Relaxed structures from a DFT study of a C vacancy near the interface of SiO2 on the polar faces of 4H-SiC (model 3)

They can include metastable forms and reference structures, such as a clean host or a free molecule. Learned potentials proposed many of the starting structures, and made any amorphous part.

A periodic cell (C90H8O62Si119, charge -3, net moment 1 μB), relaxed in r2SCAN:
279
Lattice="11.0972 0 0 -0.4268 11.089 0 -0.2774 0.1456 26.3739" pbc="T T T"
C 4.113 4.489 0.601
C 3.243 7.473 0.569
C 8.014 0.752 0.712
C 5.027 1.515 0.705
C 10.115 3.004 0.729
C 7.126 3.757 0.68
C 1.136 5.215 0.741
C 5.466 9.622 0.652
C 0.02 0.051 0.754
C 1.949 2.181 0.753
C 9.284 5.964 0.782
C 6.296 6.704 0.754
C 0.309 8.179 0.795
C 8.48 8.987 0.822
C 2.403 10.409 0.84
Si 3.714 2.738 1.239
Si 9.741 1.254 1.297
Si 6.743 2.001 1.335
Si 0.711 3.491 1.34
Si 8.841 4.241 1.326
Si 5.847 4.979 1.31
Si 2.848 5.733 1.263
Si 8.016 7.214 1.347
Si 4.986 7.937 1.296
Si 4.191 10.867 1.291
Si -0.122 6.459 1.369
Si 2.008 8.659 1.372
Si 10.189 9.448 1.426
Si 1.613 0.539 1.625
Si 7.104 10.083 1.579
C 9.747 1.308 3.204
C 6.737 2.034 3.205
C 3.726 2.758 3.161
C 0.751 3.505 3.229
C 8.854 4.245 3.215
C 5.854 4.979 3.192
C 2.877 5.723 3.171
C -0.102 6.467 3.249
C 8.018 7.202 3.22
C 4.967 7.917 3.175
C 4.191 10.88 3.192
C 2.026 8.671 3.255
C 10.141 9.446 3.29
C 1.62 0.548 3.411
Si 6.728 8.574 3.675
Si 6.484 0.196 3.799
Si 8.443 2.513 3.829
Si 5.449 3.243 3.814
Si 2.46 3.999 3.819
Si 7.573 5.49 3.831
Si 4.583 6.22 3.818
Si 3.748 9.173 3.838
Si 3.374 1.032 3.873
Si 0.31 1.794 3.901
Si 10.562 4.743 3.853
Si 1.607 6.948 3.86
Si 9.704 7.714 3.865
Si 0.739 9.893 3.934
Si 8.73 10.693 3.87
C 6.31 0.303 5.745
C 8.444 2.518 5.734
C 5.446 3.261 5.717
C 2.467 4.005 5.729
C 7.579 5.48 5.73
C 4.591 6.22 5.72
C 6.731 8.45 5.693
C 3.745 9.177 5.741
C 3.338 1.049 5.765
C 0.33 1.796 5.785
C 10.575 4.745 5.752
C 1.615 6.954 5.758
C 9.722 7.703 5.762
C 0.768 9.906 5.81
C 8.89 10.664 5.795
Si 6.727 2.017 6.337
Si 5.87 4.989 6.34
Si 7.997 7.222 6.335
Si 5.04 7.95 6.333
Si 7.165 10.157 6.346
Si 1.62 0.557 6.39
Si 9.722 1.288 6.382
Si 3.75 2.775 6.36
Si 0.761 3.519 6.379
Si 8.863 4.247 6.351
Si 2.896 5.727 6.366
Si -0.097 6.474 6.378
Si 2.052 8.677 6.393
Si 10.148 9.43 6.399
Si 4.193 10.9 6.36
C 6.729 2.028 8.233
C 3.74 2.778 8.25
C 8.876 4.255 8.238
C 5.87 4.989 8.234
C 8.019 7.21 8.24
C 5.02 7.937 8.244
C 1.614 0.558 8.291
C 9.725 1.294 8.265
C 0.766 3.519 8.276
C 2.892 5.726 8.265
C -0.085 6.478 8.276
C 2.043 8.677 8.291
C 10.158 9.422 8.295
C 7.162 10.145 8.25
C 4.168 10.892 8.257
Si 7.163 3.761 8.842
Si 10.995 0.062 8.919
Si 8.015 0.785 8.852
Si 5.012 1.536 8.861
Si 2.047 2.286 8.912
Si 10.147 3.014 8.884
Si 4.167 4.494 8.892
Si 1.187 5.244 8.909
Si 9.301 5.984 8.879
Si 6.315 6.716 8.863
Si 3.319 7.444 8.909
Si 0.335 8.199 8.936
Si 8.45 8.927 8.899
Si 5.455 9.659 8.871
Si 2.467 10.404 8.906
C 8.009 0.777 10.725
C 4.997 1.534 10.749
C 7.168 3.763 10.711
C 6.322 6.714 10.747
C -0.106 0.071 10.832
C 2.049 2.291 10.824
C 10.147 3.007 10.77
C 4.162 4.494 10.795
C 1.182 5.245 10.813
C 9.32 5.984 10.77
C 3.305 7.435 10.828
C 8.465 8.922 10.8
C 5.448 9.65 10.763
C 2.458 10.405 10.808
C 0.342 8.211 10.864
Si 6.728 2.025 11.276
Si 1.61 0.561 11.432
Si 9.672 1.297 11.423
Si 0.742 3.519 11.413
Si 8.872 4.258 11.361
Si 5.895 4.988 11.355
Si 8.032 7.183 11.425
Si 5.033 7.918 11.386
Si 7.165 10.145 11.369
Si 4.177 10.89 11.381
Si 3.767 2.78 11.467
Si 2.88 5.703 11.473
Si -0.088 6.479 11.461
Si 2.054 8.695 11.487
Si 10.15 9.443 11.499
C 6.717 1.992 13.076
C 8.897 4.259 13.193
C 5.875 4.981 13.179
C 7.146 10.124 13.246
C 1.612 0.588 13.322
C 9.623 1.296 13.341
C 0.718 3.52 13.297
C 8.043 7.168 13.289
C 5.035 7.885 13.264
C 4.192 10.879 13.269
C 3.792 2.775 13.44
C 2.867 5.68 13.436
C -0.063 6.491 13.384
C 2.086 8.718 13.437
C 10.165 9.467 13.473
Si 6.328 0.336 13.754
Si 0.24 1.796 13.832
Si 6.764 8.359 13.809
Si 3.366 1.025 13.904
Si 8.267 2.64 13.897
Si 5.666 3.277 13.928
Si 10.515 4.761 13.89
Si 4.643 6.137 13.861
Si 2.399 3.911 14.032
Si 1.645 6.989 14.032
Si 9.695 7.689 13.984
Si 3.864 9.158 13.959
Si 8.785 10.667 13.978
Si 7.547 5.289 14.063
Si 0.807 9.993 14.056
C 7.128 3.557 15.157
O 6.419 0.496 15.384
O 6.72 8.28 15.445
O 3.428 0.841 15.536
O 0.105 1.86 15.454
O 10.304 4.824 15.541
O 4.789 5.96 15.489
H 9.668 7.644 15.471
O 4.224 9.131 15.606
O 8.466 10.689 15.626
O 2.07 3.633 15.685
O 1.757 7.161 15.687
O 1.017 10.236 15.716
H 7.157 3.625 16.236
Si 7.109 11.092 16.434
Si 1.029 2.641 16.514
Si 5.569 8.743 16.475
Si 2.406 0.161 16.58
Si 10.55 4.867 17.122
Si 4.721 6.056 17.077
Si 1.871 6.749 17.241
O 1.716 1.436 17.339
O 6.317 9.938 17.288
O 7.897 1.181 17.47
O 0.028 3.407 17.537
O 5.252 7.532 17.508
O 0.621 5.846 17.582
O 3.197 5.9 17.555
O 5.517 4.856 17.796
O 2.733 10.526 17.806
O 9.346 5.47 18.037
O 1.818 7.88 18.403
Si 7.596 1.645 18.96
O 7.042 3.164 19.023
Si 5.731 4.095 19.197
Si 9.642 6.256 19.448
O 10.508 7.648 19.434
Si 2.59 10.523 19.414
O 4.473 3.165 19.627
O 6.514 0.672 19.696
Si 0.914 8.221 19.713
O 8.988 1.576 19.79
O 1.161 9.834 19.839
O 3.837 9.605 19.918
O 8.188 6.657 20.013
O 3.073 0.93 20.055
O 5.982 5.212 20.338
O 10.441 5.172 20.371
O 5.902 7.869 20.506
Si 3.845 2.174 20.757
Si 6.782 6.542 20.791
Si 4.784 8.919 21.037
O 1.369 7.619 21.156
Si 6.27 0.594 21.311
Si 9.045 1.674 21.399
O 5.015 1.537 21.68
O 2.906 3.04 21.737
O 9.41 3.18 21.812
Si 10.354 4.485 21.832
O 5.576 10.15 21.753
O 10.11 0.645 22.021
O 7.589 1.24 21.984
O 3.825 8.09 22.023
O 2.774 5.678 22.076
Si 2.468 7.259 22.298
O 7.107 6.365 22.366
O 0.688 4.116 22.458
Si 2.293 4.236 22.634
O 9.638 5.556 22.779
O 8.725 9.625 23.252
Si 8.246 5.981 23.445
Si 9.478 11.047 23.474
O 2.005 7.59 23.84
O -0.143 11.018 24.122
O 2.718 4.164 24.201
O 8.651 7.272 24.3
Si 8.039 8.738 24.435
O 9.001 0.83 24.468
O 7.769 4.866 24.474
O 6.435 8.599 24.507
O 5.284 4.134 24.602
O 3.957 9.087 24.642
O 7.115 2.394 24.689
O 4.05 6.39 24.733
O 5.96 11.078 24.659
Si 3.92 4.813 25.122
Si 3.156 7.726 25.055
Si 6.754 3.849 25.217
Si 5.372 9.658 25.21
Si 7.576 0.956 25.253
Si 0.802 0.384 25.585
O 1.35 1.96 25.7
O 8.527 9.446 25.784
O 1.731 10.544 25.78
H 4.768 1.644 25.98
H 9.872 3.176 26.005
H 0.803 5.358 26.016
H 6.045 6.848 26.033
H 9.058 6.116 26.069
H 0.022 8.342 26.071

A periodic cell (C90H8O62Si119, charge -3, net moment 1 μB), relaxed in r2SCAN:
279
Lattice="11.0972 0 0 -0.4268 11.089 0 -0.2774 0.1456 26.3739" pbc="T T T"
C 4.125 4.504 0.607
C 3.28 7.494 0.59
C 0.042 0.069 0.74
C 8.057 0.818 0.659
C 5.04 1.526 0.704
C 1.966 2.196 0.748
C 10.139 3.044 0.713
C 7.133 3.772 0.676
C 1.156 5.237 0.74
C 5.542 9.659 0.721
C 9.286 5.994 0.794
C 6.311 6.724 0.768
C 0.342 8.182 0.777
C 8.519 9.012 0.816
C 2.425 10.419 0.833
Si 3.727 2.75 1.239
Si 9.774 1.295 1.27
Si 6.755 2.015 1.327
Si 0.731 3.512 1.334
Si 8.848 4.263 1.322
Si 5.857 4.995 1.313
Si 2.866 5.751 1.271
Si 5.025 7.965 1.328
Si 4.209 10.878 1.3
Si -0.111 6.472 1.367
Si 8.021 7.251 1.362
Si 2.031 8.668 1.374
Si 10.232 9.453 1.403
Si 1.632 0.551 1.617
Si 7.261 10.236 1.587
C 9.75 1.321 3.179
C 6.733 1.991 3.2
C 3.725 2.76 3.162
C 0.75 3.509 3.224
C 8.843 4.253 3.211
C 5.854 4.976 3.195
C 2.875 5.725 3.177
C -0.11 6.466 3.247
C 7.99 7.262 3.238
C 4.969 7.919 3.203
C 4.141 10.878 3.195
C 2.027 8.665 3.257
C 10.189 9.431 3.266
C 1.612 0.553 3.404
Si 8.758 10.649 3.713
Si 6.392 0.099 3.799
Si 8.431 2.504 3.817
Si 5.453 3.227 3.811
Si 2.458 4.001 3.82
Si 10.555 4.741 3.848
Si 7.565 5.512 3.83
Si 4.578 6.215 3.827
Si 6.665 8.607 3.835
Si 3.733 9.164 3.849
Si 3.354 1.038 3.876
Si 0.303 1.797 3.892
Si 1.599 6.946 3.862
Si 9.702 7.72 3.863
Si 0.753 9.894 3.931
C 6.29 0.289 5.746
C 8.43 2.511 5.723
C 5.437 3.252 5.715
C 2.455 3.997 5.73
C 10.564 4.739 5.748
C 7.57 5.474 5.73
C 4.577 6.209 5.729
C 8.848 10.645 5.717
C 3.324 1.044 5.766
C 0.315 1.787 5.776
C 1.603 6.948 5.76
C 9.709 7.696 5.76
C 6.706 8.413 5.768
C 3.732 9.168 5.752
C 0.755 9.902 5.806
Si 9.699 1.267 6.348
Si 6.714 2.005 6.329
Si 8.852 4.237 6.344
Si 5.861 4.979 6.341
Si 7.146 10.144 6.346
Si 1.605 0.552 6.388
Si 3.74 2.769 6.36
Si 0.747 3.51 6.375
Si 2.881 5.718 6.37
Si -0.11 6.468 6.377
Si 7.989 7.202 6.358
Si 5.013 7.931 6.365
Si 2.035 8.671 6.396
Si 10.122 9.428 6.372
Si 4.176 10.893 6.367
C 9.71 1.278 8.243
C 6.717 2.02 8.229
C 3.729 2.772 8.25
C 8.864 4.245 8.234
C 5.859 4.981 8.235
C 7.152 10.14 8.25
C 1.601 0.552 8.289
C 0.752 3.51 8.272
C 2.877 5.719 8.268
C -0.098 6.47 8.275
C 8.011 7.197 8.254
C 4.999 7.927 8.264
C 2.027 8.67 8.293
C 10.14 9.419 8.279
C 4.154 10.885 8.261
Si 8.003 0.778 8.848
Si 7.151 3.752 8.84
Si 10.98 0.055 8.91
Si 5.001 1.53 8.861
Si 2.034 2.279 8.91
Si 10.133 3.001 8.873
Si 4.154 4.487 8.893
Si 1.173 5.236 8.908
Si 9.291 5.972 8.884
Si 6.302 6.707 8.869
Si 3.299 7.436 8.919
Si 0.318 8.195 8.93
Si 8.438 8.921 8.899
Si 5.442 9.653 8.873
Si 2.452 10.398 8.907
C 7.998 0.771 10.722
C 4.986 1.529 10.748
C 7.157 3.756 10.71
C 10.979 0.064 10.827
C 2.037 2.285 10.822
C 10.134 2.997 10.763
C 4.149 4.489 10.795
C 1.17 5.238 10.812
C 9.309 5.975 10.773
C 6.31 6.707 10.751
C 3.29 7.429 10.835
C 8.454 8.916 10.8
C 5.437 9.645 10.764
C 2.446 10.399 10.809
C 0.327 8.206 10.86
Si 6.716 2.019 11.275
Si 1.597 0.555 11.43
Si 9.661 1.29 11.419
Si 0.73 3.512 11.411
Si 8.861 4.249 11.361
Si 5.884 4.981 11.356
Si 8.022 7.176 11.426
Si 5.02 7.912 11.388
Si 7.155 10.139 11.368
Si 4.165 10.885 11.381
Si 3.755 2.775 11.466
Si 2.867 5.696 11.475
Si -0.099 6.473 11.461
Si 2.039 8.69 11.488
Si 10.139 9.438 11.498
C 6.707 1.987 13.074
C 8.887 4.252 13.194
C 5.864 4.976 13.179
C 7.135 10.12 13.244
C 1.6 0.583 13.321
C 9.612 1.291 13.338
C 0.707 3.515 13.295
C 8.033 7.163 13.29
C 5.024 7.881 13.265
C 4.18 10.875 13.268
C 3.78 2.77 13.438
C 2.856 5.674 13.438
C -0.073 6.487 13.384
C 2.074 8.714 13.439
C 10.155 9.463 13.473
Si 6.316 0.33 13.751
Si 0.227 1.792 13.831
Si 6.753 8.355 13.808
Si 3.354 1.021 13.902
Si 8.256 2.634 13.896
Si 5.654 3.272 13.926
Si 10.505 4.757 13.89
Si 4.632 6.132 13.862
Si 2.388 3.906 14.031
Si 1.635 6.984 14.035
Si 9.685 7.685 13.984
Si 3.853 9.154 13.96
Si 8.775 10.663 13.976
Si 7.536 5.282 14.063
Si 0.797 9.989 14.058
C 7.116 3.551 15.156
O 6.406 0.49 15.381
O 6.71 8.281 15.445
O 3.418 0.842 15.535
O 0.09 1.858 15.454
O 10.301 4.827 15.542
O 4.783 5.957 15.489
H 9.66 7.641 15.471
O 4.213 9.13 15.607
O 8.455 10.686 15.623
O 2.058 3.627 15.683
O 1.751 7.158 15.691
O 1.011 10.233 15.719
H 7.142 3.622 16.235
Si 7.098 11.091 16.43
Si 1.016 2.638 16.513
Si 5.56 8.745 16.475
Si 2.399 0.161 16.581
Si 10.548 4.872 17.123
Si 4.718 6.056 17.077
Si 1.872 6.749 17.246
O 1.701 1.433 17.338
O 6.309 9.94 17.288
O 7.887 1.188 17.456
O 0.018 3.408 17.537
O 5.245 7.534 17.508
O 0.623 5.844 17.59
O 3.196 5.896 17.557
O 5.522 4.861 17.794
O 2.736 10.538 17.809
O 9.347 5.485 18.038
O 1.826 7.88 18.411
Si 7.6 1.653 18.949
O 7.055 3.175 19.021
Si 5.744 4.104 19.197
Si 9.652 6.27 19.449
O 10.521 7.66 19.443
Si 2.598 10.539 19.418
O 4.487 3.176 19.63
O 6.516 0.685 19.688
Si 0.928 8.232 19.723
O 8.998 1.572 19.767
O 1.171 9.846 19.84
O 3.844 9.62 19.922
O 8.2 6.675 20.014
O 3.083 0.945 20.061
O 5.997 5.223 20.335
O 10.453 5.186 20.368
O 5.906 7.88 20.498
Si 3.86 2.189 20.764
Si 6.791 6.557 20.787
Si 4.798 8.935 21.038
O 1.386 7.643 21.172
Si 6.285 0.607 21.305
Si 9.068 1.672 21.375
O 5.032 1.548 21.683
O 2.929 3.062 21.746
O 5.597 10.163 21.747
O 9.438 3.175 21.787
Si 10.368 4.488 21.823
O 10.136 0.642 21.992
O 7.612 1.246 21.968
O 3.845 8.115 22.037
O 2.788 5.705 22.091
Si 2.488 7.287 22.314
O 7.112 6.388 22.363
O 0.703 4.134 22.452
Si 2.306 4.259 22.639
O 9.634 5.541 22.775
O 8.748 9.64 23.241
Si 8.253 5.998 23.44
Si 9.505 11.06 23.453
O 2.041 7.629 23.86
O -0.118 11.039 24.108
O 2.719 4.19 24.209
O 8.688 7.29 24.277
O 9.025 0.857 24.431
Si 8.073 8.753 24.429
O 7.756 4.914 24.489
O 6.471 8.618 24.534
O 7.135 2.432 24.645
O 5.28 4.139 24.602
O 4.072 6.408 24.743
O 4.005 9.115 24.702
O 5.985 11.098 24.67
Si 3.926 4.831 25.129
Si 3.193 7.751 25.078
Si 7.603 1.001 25.214
Si 6.755 3.871 25.212
Si 5.426 9.682 25.261
Si 0.826 0.398 25.574
O 1.375 1.973 25.693
O 8.573 9.453 25.774
O 1.749 10.55 25.775
H 4.769 1.644 25.979
H 9.896 3.225 25.989
H 0.824 5.378 26.016
H 6.054 6.873 26.047
H 9.04 6.159 26.08
H 0.066 8.33 26.054

A periodic cell (C90H8O62Si119, charge -3, net moment 1 μB), relaxed in r2SCAN:
279
Lattice="11.0972 0 0 -0.4268 11.089 0 -0.2774 0.1456 26.3739" pbc="T T T"
C 4.12 4.49 0.598
C 3.256 7.463 0.589
C 0.016 0.047 0.745
C 5.03 1.516 0.707
C 1.954 2.178 0.749
C 10.133 3.015 0.719
C 7.128 3.78 0.675
C 1.15 5.21 0.734
C 8.026 0.797 0.781
C 9.289 5.961 0.789
C 6.301 6.713 0.771
C 0.328 8.162 0.768
C 5.499 9.631 0.783
C 2.398 10.405 0.826
C 8.467 8.993 0.982
Si 3.717 2.737 1.229
Si 9.742 1.269 1.287
Si 6.75 2.026 1.325
Si 0.721 3.491 1.331
Si 8.847 4.236 1.317
Si 5.85 4.988 1.306
Si 2.857 5.729 1.261
Si 4.996 7.945 1.323
Si 4.185 10.86 1.283
Si -0.111 6.448 1.355
Si 8.02 7.205 1.371
Si 2.021 8.65 1.363
Si 10.22 9.428 1.408
Si 1.61 0.532 1.614
Si 7.155 10.156 2.069
C 9.77 1.315 3.198
C 6.704 2.09 3.198
C 3.713 2.76 3.157
C 0.755 3.499 3.223
C 8.859 4.213 3.209
C 5.846 4.984 3.192
C 2.873 5.707 3.171
C -0.091 6.443 3.239
C 8.041 7.131 3.237
C 4.958 7.883 3.202
C 2.049 8.649 3.248
C 4.084 10.893 3.185
C 10.244 9.391 3.275
C 1.597 0.545 3.402
Si 6.281 0.301 3.662
Si 6.726 8.411 3.713
Si 8.889 10.636 3.74
Si 8.44 2.491 3.815
Si 5.426 3.267 3.809
Si 2.453 3.994 3.814
Si 10.564 4.723 3.843
Si 7.579 5.442 3.83
Si 4.567 6.2 3.824
Si 3.746 9.157 3.835
Si 3.323 1.045 3.869
Si 0.31 1.799 3.895
Si 1.613 6.932 3.852
Si 9.73 7.681 3.857
Si 0.788 9.873 3.928
C 6.322 0.268 5.643
C 8.442 2.502 5.718
C 5.438 3.248 5.712
C 2.462 3.992 5.726
C 10.573 4.729 5.744
C 7.577 5.456 5.728
C 4.586 6.2 5.724
C 6.728 8.424 5.678
C 3.743 9.161 5.735
C 8.872 10.636 5.703
C 3.332 1.041 5.758
C 0.329 1.782 5.778
C 1.615 6.94 5.753
C 9.726 7.683 5.751
C 0.775 9.894 5.803
Si 9.716 1.264 6.342
Si 6.727 1.996 6.295
Si 8.863 4.228 6.341
Si 5.867 4.97 6.339
Si 8.003 7.195 6.325
Si 5.031 7.929 6.327
Si 7.165 10.137 6.29
Si 4.193 10.884 6.325
Si 1.618 0.545 6.385
Si 3.744 2.766 6.355
Si 0.758 3.504 6.373
Si 2.891 5.711 6.365
Si -0.095 6.456 6.37
Si 2.05 8.661 6.388
Si 10.144 9.414 6.363
C 9.722 1.271 8.233
C 6.723 2.006 8.199
C 3.737 2.767 8.243
C 8.874 4.237 8.227
C 5.867 4.974 8.229
C 8.016 7.195 8.226
C 5.02 7.923 8.233
C 7.16 10.134 8.205
C 4.175 10.883 8.227
C 1.614 0.546 8.283
C 0.763 3.506 8.268
C 2.888 5.713 8.262
C -0.087 6.465 8.267
C 2.043 8.665 8.283
C 10.153 9.414 8.265
Si 8.012 0.769 8.824
Si 5.011 1.525 8.844
Si 7.16 3.742 8.823
Si 5.457 9.649 8.847
Si 10.994 0.049 8.901
Si 2.044 2.275 8.905
Si 10.145 2.995 8.866
Si 4.163 4.481 8.886
Si 1.184 5.231 8.903
Si 9.299 5.969 8.867
Si 6.313 6.702 8.853
Si 3.317 7.431 8.902
Si 0.332 8.19 8.92
Si 8.447 8.917 8.874
Si 2.469 10.394 8.889
C 8.008 0.765 10.701
C 4.997 1.524 10.732
C 7.166 3.748 10.694
C 6.321 6.703 10.736
C 5.45 9.642 10.742
C -0.107 0.06 10.815
C 2.047 2.282 10.815
C 10.145 2.993 10.754
C 4.159 4.484 10.787
C 1.18 5.235 10.806
C 9.317 5.973 10.757
C 3.305 7.426 10.819
C 0.339 8.203 10.849
C 8.462 8.914 10.778
C 2.462 10.397 10.793
Si 6.727 2.013 11.26
Si 8.871 4.245 11.347
Si 5.894 4.977 11.343
Si 1.61 0.551 11.418
Si 9.67 1.285 11.406
Si 0.739 3.509 11.403
Si 8.031 7.175 11.411
Si 5.033 7.909 11.374
Si 7.165 10.136 11.353
Si 4.179 10.882 11.367
Si 3.765 2.77 11.456
Si 2.878 5.694 11.467
Si -0.09 6.471 11.452
Si 2.053 8.687 11.474
Si 10.148 9.435 11.485
C 6.718 1.985 13.06
C 8.898 4.251 13.18
C 5.875 4.973 13.167
C 7.146 10.12 13.232
C 1.611 0.58 13.309
C 9.622 1.289 13.324
C 0.716 3.514 13.287
C 8.043 7.163 13.275
C 5.036 7.879 13.252
C 4.194 10.874 13.256
C 3.791 2.768 13.428
C 2.867 5.674 13.431
C -0.064 6.485 13.374
C 2.085 8.712 13.424
C 10.164 9.461 13.461
Si 6.33 0.332 13.746
Si 0.238 1.79 13.819
Si 6.764 8.355 13.798
Si 3.365 1.018 13.893
Si 8.267 2.633 13.883
Si 5.666 3.269 13.914
Si 10.513 4.756 13.884
Si 4.645 6.131 13.855
Si 3.865 9.153 13.946
Si 2.398 3.904 14.023
Si 1.645 6.984 14.026
Si 9.694 7.684 13.972
Si 0.807 9.986 14.046
Si 8.785 10.663 13.968
Si 7.547 5.281 14.05
C 7.127 3.549 15.143
O 6.429 0.504 15.375
O 0.097 1.856 15.441
O 6.721 8.284 15.434
O 3.428 0.835 15.524
O 10.299 4.827 15.535
O 4.801 5.959 15.483
H 9.664 7.639 15.459
O 4.226 9.135 15.591
O 8.467 10.696 15.616
O 2.066 3.624 15.673
O 1.754 7.164 15.681
O 1.02 10.229 15.705
H 7.154 3.616 16.223
Si 7.115 11.105 16.434
Si 1.021 2.636 16.502
Si 5.571 8.753 16.463
Si 2.408 0.156 16.571
Si 10.55 4.871 17.119
Si 4.727 6.067 17.073
Si 1.874 6.753 17.237
O 1.708 1.43 17.323
O 6.319 9.947 17.277
O 7.91 1.18 17.486
O 0.022 3.405 17.524
O 3.202 5.904 17.54
O 5.249 7.548 17.498
O 0.631 5.84 17.575
O 5.529 4.886 17.812
O 2.739 10.53 17.801
O 9.355 5.481 18.042
O 1.824 7.88 18.403
Si 7.603 1.666 18.973
O 7.048 3.185 19.011
Si 5.745 4.121 19.212
O 10.523 7.652 19.439
Si 2.594 10.543 19.412
Si 9.642 6.27 19.456
O 4.483 3.193 19.636
O 6.514 0.703 19.709
Si 0.927 8.23 19.718
O 8.983 1.619 19.825
O 1.168 9.845 19.83
O 3.843 9.637 19.932
O 3.062 0.961 20.03
O 8.188 6.691 20.008
O 6.01 5.226 20.364
O 10.418 5.184 20.392
O 5.894 7.886 20.515
Si 3.831 2.2 20.752
Si 6.793 6.573 20.809
Si 4.793 8.951 21.054
O 1.387 7.643 21.166
Si 6.258 0.629 21.325
Si 9.023 1.714 21.439
O 4.981 1.544 21.684
O 2.885 3.072 21.72
O 5.596 10.179 21.758
O 9.42 3.209 21.869
Si 10.348 4.528 21.87
O 7.553 1.312 22.006
O 10.046 0.64 22.056
O 2.794 5.712 22.087
O 3.833 8.137 22.051
Si 2.484 7.292 22.317
O 7.134 6.43 22.385
O 0.69 4.174 22.48
Si 2.298 4.27 22.636
O 9.649 5.625 22.807
O 8.692 9.636 23.376
Si 8.252 6.032 23.485
Si 9.443 11.064 23.525
O 2.025 7.62 23.86
O -0.154 11.034 24.119
O 2.731 4.181 24.198
O 8.62 7.301 24.4
O 8.999 0.852 24.537
O 7.781 4.862 24.456
O 6.376 8.586 24.539
Si 7.975 8.761 24.55
O 5.296 4.154 24.592
O 7.101 2.381 24.727
O 4.063 6.409 24.74
O 3.957 9.131 24.747
O 5.96 11.078 24.736
Si 3.934 4.829 25.119
Si 3.175 7.746 25.083
Si 6.762 3.853 25.212
Si 7.573 0.954 25.341
Si 5.389 9.67 25.331
Si 0.798 0.388 25.58
O 1.354 1.961 25.696
O 1.716 10.536 25.772
O 8.287 9.525 25.932
H 4.771 1.64 25.982
H 9.888 3.183 25.995
H 0.821 5.349 26.009
H 0.062 8.31 26.044
H 9.055 6.108 26.078
H 6.048 6.865 26.051
